DFT results

With r²SCAN, we obtain for Ge2PtZn (P-3m1, No. 164) a Fermi-level density of states of 0.392 states/eV per atom and an average Fermi velocity of 8.546 10⁵ m/s. With LAK, we obtain for BaNbO6SrZr (Pmmm, No. 47) an average DOS within approximately ±0.2 eV of the Fermi level of 0.265 states/eV per atom. With rev-vdW-DF2, we obtain for MoSTe3W (P3m1, No. 156) (+2% uniaxial strain along [11-20]) a reciprocal of the direction-averaged inverse hole effective mass of 0.975 m₀, an E_strain of 3.801 meV/atom and an applied uniaxial stress (σ > 0 for tension) of 2.630 GPa. With GGA-PBEsol, we obtain for Al5Cu3Zn2 (Cm, No. 8) (+2.4% uniaxial strain along [001]) (remark: doubtful) a maximum first-shell Zn–neighbour separation r_max of 2.835 Å. Calculations on AsFe (P63/mmc, No. 194) (started as wurtzite) with AM05 (remark: not the ground state) yield an average DOS within approximately ±0.2 eV of the Fermi level of 1.363 states/eV per atom, an average Fermi velocity of 2.293 10⁵ m/s, a spin polarization ratio near the Fermi energy of -49.43 % and a largest on-site spin moment of 1.635 Bohr magnetons. Measurements on AsFe (MnP type) find an ordered moment of 0.5 μB (for Fe, helical magnetic structure). With PBE+D3(BJ), we obtain for Mg2SiO4 (P-3m1) (at 7.5 GPa) (remark: doubtful: it includes the strain energy of another functional's geometry) a H − H(Pnma) of 67.80 meV/atom. With PET-MAD-S 1.6 (machine-learned potential), we obtain for PtNi3Si4 (R3) (+2.4% uniaxial strain along [0001]) a cell volume per atom of 12.1 Å^3/atom. With PET-OMAD-S (machine-learned potential), we obtain for TaNbCSi (R3m) a formation energy of -0.51 eV atom⁻¹.